DFT results

yttrium aluminum garnet (Y3Al5O12), K_Y defect by DD-RSH-CAM (remark: this charge state isn't settled) -> r_min(K–O), charge state q = +2 2.34 angstrom, magnitude of the K displacement from its lattice site for defect charge +2 0.35 angstrom